Computed values

- 4H-silicon carbide, +2.4% axial strain along [1-100] at fixed cross-section: non-SCC DFTB (tight binding) lowest zone-center optical phonon frequency (negative if imaginary) 194.0 cm⁻¹
- rhombohedral AlCr2O6V (R3): DFT-PBE (remark: not the ground state) a 4.984 Å, lattice parameter c 13.56 Å, crystallographic density D_x 4.745 g/cm^3, average nearest-neighbour interatomic distance 1.941 Å